DFT results

When the (11-20) surface of Sn5SeTe4 (R-3m) (4.4 Å film) is calculated with r²SCAN, the EA is 3.69 eV.
When a two-dimensional crystal of α-TiBr3 (1 layer) is calculated with PBE+D3(BJ), the energy of cleavage is 0.26 J m-2.
We ran PBE on epsilon-Ti2N (P42/mnm) and found that its length of lattice vector a is 4.953 Å, its unit cell dimension c is 3.034 Å, its calculated density is 4.898 g/cm³, its average nearest-neighbour interatomic distance is 2.079 Å and its separation of the closest pair of atoms is 2.079 Å. In experiments on it, a = 4.945, c = 3.034 Å (rutile) and the density is 4.91 g/cm³ (X-ray density).
When W3TaTi2 (P3m1) is calculated with PBEsol, the electronic density of states near the Fermi level (within about 0.2 eV) is 1.067 states/eV per atom, the Hill shear modulus is 79.74 GPa, the VRH Young's modulus is 213.9 GPa, the elastic constant C11 is 328.4 GPa, the elastic constant C12 is 186.1 GPa and the elastic constant C13 is 166.7 GPa.
We ran PBE on a Ta-for-Mo substitution in ordered W0.5Mo0.5SeTe (P-6m2) (1 in 4) (remark: doubtful: it includes the strain energy of another functional's geometry) and found that its substitutional energy is 0.09 eV.
When a thin film exposing the (100) face of IrO2 (about 11 Å thick) is calculated with RPBE, the theoretical E_gap is 0.00 eV.
When NbVSe4 (100) (Cmmm) (13.0 Å film) is calculated with LDA (remark: doubtful), the magnetic moment is 0.05 μ_B/atom.
We ran AM05 on ZB GaAs (110) (4.0 Å film) and found that its theoretical E_gap is 1.68 eV. Experiment gives bulk GaAs (F-43m) a band gap of 1.4 eV (300 K).
We ran PBEsol on tetragonal Ni2BaAs2 (I4/mmm) (remark: doubtful: it includes the strain energy of another functional's geometry) and found that its enthalpy of formation is -0.66 eV atom⁻¹.
When ordered SrZr0.5Ti0.5O3 (100) (I4/m) (11.2 Å film) is calculated with LDA+U, the EA is 2.92 eV.
When an Ag-for-Pt substitution in PtPdTe2 (P21/m) (12.5% Ag) is calculated with PBEsol, the length of lattice vector a is 6.882 Å, the b lattice parameter is 3.992 Å, the unit cell dimension c is 6.903 Å, the avg. dopant–NN distance (6 neighbors) is 2.725 Å and the ΔV_atom/V_atom is 0.487 %.
We ran PET-OMat-S (machine-learned potential) on V2EuLaO8 (I-4m2) and found that its elastic constant C44 is 33.59 GPa, its ν (Hill average) is 0.329, its longitudinal wave velocity of the polycrystalline aggregate is 5.559 km/s, its transverse sound velocity vt of the polycrystalline aggregate is 2.804 km/s and its Debye temperature from elastic wave velocities is 377.8 K.
We ran GLLB-SC on ordered W0.5Mo0.5S1.5Se0.5 (Cm) and found that its orientationally averaged effective hole mass (harmonic average) is 0.811 m₀.
When 4H-SiC is calculated with PBE, the enthalpy of formation is -0.27 eV atom⁻¹. Measurements on it find a formation enthalpy of -66.6 kJ/mol (4H).
We ran PBEsol on BiGaNi2 (Pmc21) and found that its electronic density of states near the Fermi level (within about 0.2 eV) is 0.344 states/eV per atom, its Hill shear modulus is 40.37 GPa and its VRH Young's modulus is 108.1 GPa.
When NbHfCN (11-20) (R3m) (4.8 Å film) is calculated with PBE, the average nearest-neighbour interatomic distance is 2.159 Å, the distance between the top and bottom atomic planes of the slab is 3.251 Å and the separation of the closest pair of atoms is 2.124 Å.
We ran r2SCAN+rVV10 on a neutral Ru-on-La antisite in cubic Laves phase Ru2La (24-atom cell) and found that its electronic density of states near the Fermi level (within about 0.4 eV) is 1.317 states/eV per atom.
We ran PBE on neutral interstitial B in B4NP3 (Pmm2) (32-atom cell) and found that its largest atomic spin magnetic moment is 0.191 μ_B.
We ran WC on ordered Ta1.5Nb0.5GeSe (C2) and found that its average volume per atom is 17.5 Å³ per atom.
When the (11-20) surface of GaAlB2N4 (P3m1) (7.2 Å film) is calculated with PET-MAD-S 1.6 (machine-learned potential), the surface formation energy is 0.88 J m-2.
We ran revTPSS on a (110) film of ZnSe (about 8 Å thick, with Te for the outermost Se) and found that its theoretical minimum vertical band gap is 1.890 eV.
We ran optB88-vdW on CuSrP (P63/mmc) and found that its electronic density of states near the Fermi level (within about 0.4 eV) is 0.116 states/eV per atom.
When the (001) surface plane of ferrite (Fe) (17.0 Å film) is calculated with r²SCAN (remark: doubtful: it includes the strain energy of another functional's geometry), the surface formation energy is 2.35 J m-2. Experiment gives Fe (bcc, Im-3m) a mean surface energy of 2.1 J/m².
We ran PBE on an In-for-Mo substitution in ordered W0.5Mo0.5N (P3m1) (1 in 9) and found that its electronic density of states near the Fermi level (within about 0.4 eV) is 0.571 states/eV per atom.